Calculated properties

transition-state theory on r²SCAN+rVV10 predicts that a single Al adatom on Si(100)-(2×1), with one H on each dimer atom (remark: this method missed its lab check on barriers) has a rate per path of hopping in the second easiest direction (25 °C) of 6.5e+06 s⁻¹, a rate per path of hopping in the second easiest direction (100 °C) of 8.7e+07 s⁻¹, a rate per path of hopping in the second easiest direction (250 °C) of 1.7e+09 s⁻¹ and a rate per path of hopping in the second easiest direction (400 °C) of 8.7e+09 s⁻¹.
LC-ωPBE-D3(BJ)/SMD//B3LYP-D4 predicts that water attack on Si(SiH₃)₂F-H (a cluster analogue of silicon) with Si–H bond rupture in aqueous media (associative mechanism, in pure water, 3 extra water molecules treated explicitly) (remark: this method missed its lab check) has a Gibbs energy of the reactant complex relative to the separated reactants (25 °C) of 17.1 kJ/mol, a Gibbs energy of the intermediate relative to the separated reactants (adduct, 25 °C) of 65.0 kJ/mol, a Gibbs energy of the second transition state relative to the separated reactants (Si-H breaks and H transfer, 25 °C) of 73.9 kJ/mol and a Gibbs energy of the product complex relative to the separated reactants (25 °C) of -60.8 kJ/mol.
RPBE//r²SCAN+rVV10 gives the reaction Al(OCH3)2* + F* + CH3OH(g) → Al(OCH3)3* + HF(g) at a top Al atom (originally bonded to 2 O and 2 F) on amorphous Al₂O₃ with 7.2×10¹⁴ F atoms/cm² (simulation cell with a 1.11 nm² cross-section parallel to the surface) (remark: not checked against measurements; a state may be metastable; one patch of a glass that a learned potential made; the surface is metastable, as it has a lower form) a reaction energy of the ligand's uptake of 1.16 eV.
r²SCAN gives the substitutional-interstitial W-C pair (W on the Cu site) in Cu (copper) in Fm-3m, no. 225 (108-site supercell, pair separation 1.90 Å, 4 common host neighbors, C coordinated by 5 Cu) a shortest C-Cu distance of 1.90 Å.
r²SCAN gives a nitrogen self-interstitial in w-aluminum nitride (charge -1, atom: N with 1 N at 1.51 Å and 4 Al at 1.75 to 2.03 Å, part of the defect) a Bader charge of N (ground state) of -1.64 e and a change in the Bader charge of N (from the perfect crystal) of 0.76 e.
r²SCAN+rVV10 gives the reaction Ru(dmbd)(CO)3 → C9H9O3Ru* + H* (by C-H scission; Ru(dmbd)(CO)3 = tricarbonyl(2,3-dimethylbutadiene)ruthenium) at a full inhibitor layer of trimethoxy(propyl)silane (bound by Si(nPr)(OMe)3 → SiC6H15O3* + ½ H2; 1.9 per nm²) on Ru(0001) (clean surface) (cell footprint 1.57 nm²) (remark: not checked against measurements; an unconfirmed saddle; the inhibitors move aside, over an unknown barrier) a transition-state energy (relative to the separated reactants) of 0.92 eV, an activation barrier (from the adsorbed state) of 1.48 eV and a shift of the transition-state energy by the inhibitor (inhibited less uninhibited surface, each at its best site) of 4.77 eV.
r²SCAN on HSE06 geometries gives manganese incorporated on the gallium sublattice in monoclinic gallium(III) oxide (charge +1, spin 3/2, on the Ga site with 6 O at a mean 2.00 Å, about Cs symmetry, nucleus: Ga with 6 O at 1.92 to 2.13 Å, 3.06 Å from the atom with the most spin, mean of 2 alike) a quadrupole coupling eQVzz/h of ⁶⁹Ga of 15.3 MHz and a net spin on the atom (in its Voronoi cell) of 0.005 electrons.
r²SCAN with HSE06 band edges gives lead incorporated on the zirconium sublattice in baddeleyite (zirconium dioxide) (best-case growth conditions for incorporation, μ_Pb = -1.39 eV and μ_Zr = -9.04 eV with the elemental standard states as zero) (remark: not checked against measurements) a formation energy with Fermi level at valence band top (charge 0) of 1.14 eV, a formation energy with Fermi level at valence band top (charge -1) of 4.29 eV, a formation energy with Fermi level at valence band top (charge -2) of 7.20 eV and a formation energy with Fermi level in mid gap of 1.14 eV.
scalar-relativistic ωB97M-V predicts that the Sb–Ir pair (neutral atoms, isolated) (state: lowest found, energy reference: free atoms) (remark: not checked against measurements) has an interaction energy (0.4 Å apart) of 8502.1 eV, an interaction energy (0.45 Å apart) of 5909.6 eV, an interaction energy (0.5 Å apart) of 4247.2 eV, an interaction energy (0.6 Å apart) of 2352.6 eV, an interaction energy (0.7 Å apart) of 1353.3 eV and an interaction energy (0.8 Å apart) of 800.3 eV.
transition-state theory on ωB97M-V//PBE0-D3(BJ) predicts that the gas-phase reaction BMe2(NMe2) → BHMe2 + MeN=CH2 (remark: not checked against measurements) has a log10 of the high-pressure rate constant in s⁻¹ (200 °C) of -14.5, a log10 of the high-pressure rate constant in s⁻¹ (300 °C) of -9.6 and a log10 of the high-pressure rate constant in s⁻¹ (400 °C) of -6.2.
ωB97X-D3(BJ) predicts that gaseous Mg(OH)(OMe)⁻ (doublet, anion of: hydroxo(methoxo)magnesium) has a zero-point energy of 1.430 eV, a lowest harmonic wavenumber of 62 cm-1 and a highest harmonic wavenumber of 3932 cm-1.
DD-RSH-CAM gives tungsten incorporated on the gallium sublattice in GaAl₇N₈ in Cm, no. 8 (alloy with ordered site occupancies) (remark: spin-orbit coupling matters here, and is left out; less sure for a partly filled d or f shell) a transition level above valence band (+3/+2) of 2.06 eV, a transition level below conduction band (+3/+2) of 3.92 eV, a transition level above valence band (+2/+1) of 2.63 eV, a transition level below conduction band (+2/+1) of 3.36 eV, a transition level above valence band (+1/0) of 4.55 eV and a transition level below conduction band (+1/0) of 1.44 eV.
PBEsol at r²SCAN's lattice predicts that a hydrogen–oxygen defect pair (Hᵢ–Oᵢ) in InGaZnO₄ (IGZO) in P2/m, no. 10 (Ga and Zn ordered in rows, charge +1, C1 symmetry, local vibrational mode: the highest of 4, mainly a stretch of O-H) (remark: rough, as the stretch pulls hard on its neighbours) has a harmonic wavenumber of 2993 cm-1.
r²SCAN on r²SCAN+rVV10 geometries gives an N atom (bonded to 2 C and Si, and to Si of the surface) of intact adsorbed SiMe2(NMe2)2 on dehydrated amorphous SiO₂ with strained, exposed Si sites and 1.4 free OH/nm² (adsorbed at a surface density of 0.69 × 10¹⁴ per cm²) (remark: one small patch, and a learned potential made the glass; the surface is metastable, as it has a lower form) a Bader charge of N (ground state) of -1.57 e, a Bader charge of N (with the core hole, counting its charge) of -1.36 e and an adsorbate's gain of Bader electrons with the core hole (which overstates the charge transfer) of 0.14.
scalar-relativistic r²SCAN predicts that the Cr–Ag pair (neutral atoms, isolated) (state: lowest found, energy reference: free atoms) (remark: not checked against measurements) has an interaction energy (2 Å apart) of 0.462 eV, an interaction energy (2.2 Å apart) of -0.739 eV and an interaction energy (2.4 Å apart) of -1.182 eV.
r²SCAN+rVV10 predicts that lone silver atom on a free-standing one-layer 1T-HfSe₂ membrane with one missing Se atom in the top face (remark: not checked against measurements) has a barrier to pass through the sheet from where it lands (from above) of 2.37 eV and a barrier to pass through the sheet from where it lands (from below) of 0.30 eV.
HSE06 gives H interstitial in 3:1:2 (In:Sn:Zn) amorphous In-Sn-Zn oxide (simulation cell of 145 atoms, sample ID 4) (remark: a learned potential made the glass; the activation energy is too high, to judge by measurements) a long-range migration barrier from the deepest site (charge +1) of 1.13 eV.
ωB97X-D3(BJ) gives gaseous IrCp(CO)(NH3)⁻ (doublet, in loosely held pieces, anion of: ammine(carbonyl)(cyclopentadienyl)iridium) a Hirshfeld charge on the Ir atom of -0.13 e and a Hirshfeld spin population on the Ir atom of 0.70.
r²SCAN on r²SCAN+rVV10 geometries predicts that an M-phase (P21/c) HfO₂ (010) film with 6 layers of metal ions and vacuum on both sides (1 HCl adsorbed on each surface per 26 Å² cell) (remark: not checked against measurements) has a surface energy (mean of both faces, relative to the crystal and free HCl at 0 K) of 0.86 J/m², an energy relative to the bulk monoclinic (P21/c) phase and free HCl at 0 K of 235.5 meV per cation and an energy change from the bare film (per HCl taken up, negative if favorable) of -1.158 eV.
RPBE//rev-vdW-DF2 predicts that the reaction Ti(CH3CH(CH3)O)2* → Ti(CH3CH(CH3)O)* + CH3CH(CH3)O* on Al-terminated Al3Ti(110) (remark: the program warned about an electronic state) has an activation barrier from the adsorbed reactant of 1.01 eV.
rev-vdW-DF2 with HSE06 band edges predicts that a magnesium interstitial defect in In₄AsP₃ in P-43m, no. 215 (ordered structure, atoms exchanged with the bulk elements) (remark: a lower state may be missing; not checked against measurements) has a formation energy with Fermi level in mid gap of 0.10 eV and a most stable charge with Fermi level in mid gap of 2 e.
r²SCAN gives an O atom (neighbours Ga at 1.81 Å (which has 4 O), In at 2.04 Å (5 O), In at 2.22 Å (6 O); 2.91 Å from the defect) at an O vacancy holding one H (charge -1; as H on metal; the missing O was bonded to 1 In and 2 Ga; nearest metals Ga at 1.8 Å, In at 2.0 Å, Ga at 2.7 Å, Ga at 3.0 Å and Ga at 3.5 Å) in amorphous In-Ga mixed oxide with a molar In-to-Ga ratio of 3:1 (remark: such values missed their lab check; a learned potential made the glass; it may ionize in a larger cell; metals trap two of the electrons, and in HSE06 such forms are almost never as stable as charge +1) a quadrupole coupling C_Q of ¹⁷O of 5.27 MHz and a field-gradient asymmetry η of 0.12.
r²SCAN ΔSCF gives amorphous In-Ga mixed oxide with a molar In-to-Ga ratio of 1:1 (no defects, quench #4) (remark: such values missed their lab check; a learned potential made the glass) a change in the mean binding-energy difference O 1s less In 3d (relative to crystalline In2O3) of 0.10 eV and a change in the mean binding-energy difference O 1s less Ga 2p (relative to crystalline β-Ga2O3) of -0.27 eV.
r²SCAN predicts that P21/c-phase ZrO₂ doped with tin (3.12% of cations) and containing uncompensated oxygen vacancies (3.12% of oxygen sites) (fully relaxed Zr₃₁SnO₆₂ supercell, one special quasi-random structure) (remark: not checked against measurements) has a shortest edge of the pseudocubic cell of 5.153 Å, a middle edge of the pseudocubic cell of 5.204 Å and a longest edge of the pseudocubic cell of 5.351 Å.